BiSeO in I4/mmm was studied in SG4 (remark: doubtful), where its reciprocal of the direction-averaged inverse hole effective mass equals 0.239 mₑ.
Within r²SCAN, La₅AuS₈ in I4̄ is found to have a reciprocal of the direction-averaged inverse hole effective mass of 0.968 mₑ.
MgPbZnSe₃ in P3m1 was studied in PBEsol+D3(BJ), where its reciprocal of the direction-averaged inverse hole effective mass equals 0.562 mₑ.
Within optB88-vdW, BaSr₃C₈ in C2 (remark: doubtful) is found to have a reciprocal of the direction-averaged inverse hole effective mass of 3.767 mₑ.
BaCaF4 in Cmcm was studied in GGA-PBEsol (remark: doubtful), where its reciprocal of the direction-averaged inverse hole effective mass equals 4.277 mₑ.
Sn₆Si₅Ge in Cm was studied in GGA-PBEsol (remark: doubtful: it relaxed to a cell whose proportions differ from the given one's by over 8%), where its reciprocal of the direction-averaged inverse hole effective mass equals 0.064 mₑ, its Hill shear modulus equals 37.30 GPa, its Young's modulus (Voigt–Reuss–Hill average) equals 92.79 GPa, its highest Gamma-point phonon wavenumber of the calculated cell equals 456.4 1/cm, its energy relative to the composition-weighted average of SnGe and SnSi in their Imm2 forms equals 6.240 meV per atom and its Poisson's ratio νH in the Hill approximation equals 0.244.
Within GGA-PBEsol, MgZnSn₂P₃Sb in P1 is found to have a reciprocal of the direction-averaged inverse hole effective mass of 0.131 mₑ, a Hill shear modulus of 27.84 GPa, a Young's modulus (Voigt–Reuss–Hill average) of 72.07 GPa, a highest Gamma-point phonon wavenumber of the calculated cell of 361.8 1/cm, an energy relative to the composition-weighted average of Zn₂Sn₂P₃Sb and Mg₂Sn₂P₃Sb in their C2 forms of 7.672 meV per atom and a Poisson's ratio νH in the Hill approximation of 0.294.
Within N12, LaY₂Cu₃O₆ in C2/m (remark: doubtful) is found to have a reciprocal of the direction-averaged inverse hole effective mass of 2.303 mₑ.
Within vdW-DF3-opt2, K₂GaBiO₄ in P2/m is found to have a reciprocal of the direction-averaged inverse hole effective mass of 1.052 mₑ, a Hill shear modulus of 39.91 GPa, a Young's modulus (Voigt–Reuss–Hill average) of 104.2 GPa, a Poisson's ratio νH in the Hill approximation of 0.305 and a polycrystalline longitudinal elastic wave velocity vl of 4.930 km/s.
Within WC, LiZrRhSn in F4̄3m is found to have a reciprocal of the direction-averaged inverse hole effective mass of 0.968 mₑ.
Within DFT-LDA, Tl₂CaF₄ in I4/mmm is found to have a reciprocal of the direction-averaged inverse hole effective mass of 1.633 mₑ.
Within r²SCAN+D3(BJ)-ATM, La₃AsO₆ in R3̄ is found to have a reciprocal of the direction-averaged inverse hole effective mass of 2.632 mₑ and a highest Gamma-point phonon wavenumber of the calculated cell of 492.6 1/cm.
SnSi₂Ge₃ in Imm2 was studied in DFT-LDA (remark: doubtful: the gap is so narrow that the bands may be inverted), where its reciprocal of the direction-averaged inverse hole effective mass equals 0.066 mₑ.
BaCdSe₂ in P6₃/mmc was studied in DFT-LDA, where its reciprocal of the direction-averaged inverse hole effective mass equals 0.239 mₑ.
Within r²SCAN, LiNa₂AgI₄ in I4̄2m is found to have a reciprocal of the direction-averaged inverse hole effective mass of 2.303 mₑ, a highest Gamma-point phonon wavenumber of the calculated cell of 261.1 1/cm and an energy relative to the composition-weighted average of LiAg₃I₄ and LiNa₃I₄ in their I4̄2m forms of 6.581 meV per atom.
Mg₆TeS₅ in P31m was studied in TPSS (remark: doubtful), where its reciprocal of the direction-averaged inverse hole effective mass equals 0.846 mₑ.
Within optB88-vdW, CsRbLi₂Te₂ in P4mm is found to have a reciprocal of the direction-averaged inverse hole effective mass of 0.764 mₑ.
Rb₂AgRhH₆ in P3̄m1 was studied in mBEEF, where its reciprocal of the direction-averaged inverse hole effective mass equals 1.533 mₑ.
Within vdW-DF-cx, Na₂AuBr in Fm3̄m is found to have a reciprocal of the direction-averaged inverse hole effective mass of 0.329 mₑ.
Within HSE12, BiSbIn2O6 in Pmn21 is found to have a reciprocal of the direction-averaged inverse hole effective mass of 3.156 mₑ and an energy relative to the composition-weighted average of BiInO₃ and SbInO₃ in their Pnma forms of 7.496 meV per atom.
Within r²SCAN+D3(BJ)-ATM, SrHfF₆ in R3̄m (remark: doubtful) is found to have a reciprocal of the direction-averaged inverse hole effective mass of 2.911 mₑ.
CuAgB2S4 in I-4 was studied in r²SCAN+D4, where its reciprocal of the direction-averaged inverse hole effective mass equals 0.830 mₑ, its highest Gamma-point phonon wavenumber of the calculated cell equals 653.3 1/cm and its energy relative to the composition-weighted average of CuBS₂ and AgBS₂ in their I4̄2d forms equals 35.64 meV per atom.
Ba₂CaPbS₄ in P2/m was studied in DFT-LDA (remark: doubtful), where its reciprocal of the direction-averaged inverse hole effective mass equals 0.552 mₑ.
Within GGA-PBEsol, KBrCl2 in R-3m is found to have a reciprocal of the direction-averaged inverse hole effective mass of 1.684 mₑ, a Hill shear modulus of 3.95 GPa, a Young's modulus (Voigt–Reuss–Hill average) of 10.80 GPa, a single-crystal elastic constant C11 of 19.07 GPa and a single-crystal elastic constant C12 of 13.67 GPa.